Computed values

Cs2CdGe3S8 [P212121] (on the r2SCAN+rVV10 structure) was studied in B3LYP, where its computed band gap equals 3.70 eV. In experiments on Cs2CdGe3S8 (P212121), the band gap is 3.38 eV (orthorhombic).